Relaxed structures from a DFT study of an ordered monolayer of the carboxylic acid C13H23F3O2 (R-COOH → RCOO* + H*, R = 12,12,12-trifluorododecyl, H* on a surface anion) on bare rutile SnO2(110)

They can include metastable forms, forms that only their symmetry keeps from distorting, and reference structures, such as a clean host or a free molecule. Many lattices were held, and may come from another functional. Learned potentials proposed many of the starting structures, and made any amorphous part.

A slab (13 C, 3 F, 23 H, 34 O and 16 Sn atoms), relaxed in rev-vdW-DF2 with the first 24 atoms held:
89
Lattice="5.2423 3.6658 0 -3.8451 5.4987 0 0 0 48" pbc="T T F"
O 0.697 4.582 1
O 3.318 6.415 1
Sn -0.614 3.666 2.164
Sn 2.007 5.498 2.164
O 0.594 1.937 2.285
O 3.216 3.77 2.285
O -1.823 5.394 2.286
O 0.799 7.226 2.286
Sn 2.619 1.833 2.57
Sn 5.24 3.666 2.57
O 0.697 4.582 3.616
O 3.318 6.415 3.616
O 2.619 1.833 4.556
O 5.24 3.666 4.556
Sn 0.696 4.582 5.634
Sn 3.317 6.415 5.634
O 0.139 2.589 5.745
O 2.76 4.421 5.745
O -1.367 4.743 5.744
O 1.254 6.576 5.744
Sn 1.308 0.917 5.898
Sn 3.93 2.749 5.898
O 2.619 1.833 7.166
O 5.24 3.666 7.166
O 0.71 4.584 7.772
O 3.31 6.4 7.766
Sn -0.618 3.665 9.063
Sn 2.007 5.498 9.113
O 0.557 1.983 9.186
O 3.189 3.819 9.217
O -1.796 5.344 9.152
O 0.836 7.186 9.195
Sn -1.227 7.327 9.238
Sn -3.841 5.5 9.279
O -1.912 2.781 10.433
O 0.656 4.583 10.444
O -1.233 7.274 11.265
O -3.795 5.499 11.371
O 2.757 4.418 12.373
Sn 0.7 4.587 12.514
Sn 3.309 6.398 12.493
O 1.269 6.584 12.494
Sn 3.891 2.726 12.622
O 0.11 2.608 12.698
Sn -2.485 6.442 12.712
O -1.361 4.695 12.757
O 2.638 1.882 13.951
O 5.209 3.675 14.047
H 4.749 4.329 14.618
O 1.069 4.807 14.621
O 3.05 5.981 14.64
C 2.045 5.394 15.197
H -0.478 6.535 16.205
C 2.053 5.366 16.708
H 0.254 4.195 16.873
H 2.782 4.579 16.987
H 2.486 6.32 17.053
H 0.957 1.963 17.172
C 0.696 5.088 17.345
C -0.294 6.252 17.258
H -2.111 5.088 17.358
H 0.146 7.142 17.756
C -1.61 5.885 17.945
C 1.267 1.548 18.151
H 4.678 4.082 18.386
H 0.857 4.835 18.407
H -1.173 2.868 18.524
H 1.794 2.37 18.676
H -1.387 5.439 18.934
C 0.043 1.137 18.972
C -0.837 2.304 19.413
H 1.859 7.055 19.471
H 2.678 4.696 19.725
H 0.385 0.588 19.868
H -0.23 3.012 20.01
C 3.189 5.536 20.234
H -0.392 7.711 20.365
C 2.195 6.674 20.455
H 0.472 5.405 20.834
H -2.53 3.851 20.947
H 3.524 5.141 21.211
C 0.971 6.281 21.286
C -0.016 7.448 21.368
F -1.917 6.065 21.837
H 0.477 8.346 21.778
F 1.732 2.727 22.189
C -1.219 7.184 22.234
H 1.285 5.979 22.3
F -0.896 6.995 23.545

A slab (13 C, 3 F, 23 H, 34 O and 16 Sn atoms), relaxed in rev-vdW-DF2 with the first 24 atoms held:
89
Lattice="-6.4663 3.6658 0 -5.2423 -3.6658 0 0 0 48" pbc="T T F"
O -7.167 -0.917 1
O -4.546 0.916 1
Sn -5.856 0 2.164
Sn -3.235 1.833 2.164
O -4.648 -1.729 2.285
O -9.686 -0.105 2.286
O -2.027 0.104 2.285
O -7.065 1.728 2.286
Sn -2.623 -1.833 2.57
Sn -0.002 0 2.57
O -7.167 -0.917 3.616
O -4.546 0.916 3.616
O -2.624 -1.833 4.556
O -0.003 0 4.556
Sn -7.167 -0.917 5.634
Sn -4.546 0.916 5.634
O -5.103 -1.077 5.745
O -9.231 -0.756 5.744
O -2.482 0.756 5.745
O -6.61 1.077 5.744
Sn -3.934 -2.749 5.898
Sn -1.313 -0.916 5.898
O -2.623 -1.833 7.166
O -0.002 0 7.166
O -7.182 -0.907 7.77
O -4.538 0.917 7.77
Sn -5.856 0 9.072
Sn -3.235 1.834 9.108
Sn -2.623 -1.831 9.236
O -4.684 -1.687 9.178
O -9.659 -0.156 9.194
O -2.053 0.158 9.178
O -7.026 1.689 9.202
Sn -5.245 -3.662 9.279
O -7.145 -0.904 10.441
O -4.551 0.882 10.441
O -2.633 -1.817 11.265
O -5.26 -3.644 11.369
O -9.244 -0.761 12.418
Sn -7.193 -0.9 12.509
O -2.463 0.765 12.494
Sn -4.514 0.903 12.506
Sn -3.899 -2.718 12.668
O -5.145 -1.06 12.722
O -6.564 1.059 12.695
Sn -7.815 2.715 12.666
O -9.081 1.818 13.95
O -6.46 3.645 14.049
O -7.53 -1.179 14.644
O -4.255 1.285 14.639
H -6.019 2.979 14.621
C -8.472 -1.832 15.202
H -5.522 -1.816 16.259
C -3.177 1.67 16.702
H -3.15 0.579 16.878
H -7.23 -0.237 17.096
H -4.16 2.001 17.085
H -3.071 -1.735 17.214
C -5.898 -1.937 17.29
C -7.28 -1.29 17.426
H -5.979 -3.028 17.472
H -4.889 -0.229 18.132
C -3.49 -1.874 18.231
C -4.916 -1.323 18.289
H -7.164 2.018 18.295
H -9.976 0.697 18.404
H -7.545 -1.262 18.499
H -2.562 -0.119 19.092
H -5.309 -1.464 19.316
C -2.582 -1.212 19.273
C -7.617 1.921 19.303
H -4.826 2.112 19.426
H -7.639 0.837 19.52
H -0.187 0.028 20.105
H -3.035 -1.34 20.276
C -6.727 2.614 20.336
C -5.326 2.006 20.409
H -7.8 -1.674 20.6
H -5.414 0.919 20.592
H -9.546 0.036 21.3
H -7.202 2.545 21.332
C -9.687 -1.042 21.497
C -8.327 -1.739 21.567
H -3.205 0.856 21.802
F -7.163 0.174 22.41
H -4.953 2.543 22.473
F -6.165 -1.778 22.565
C -7.395 -1.168 22.603
F -7.869 -1.304 23.873
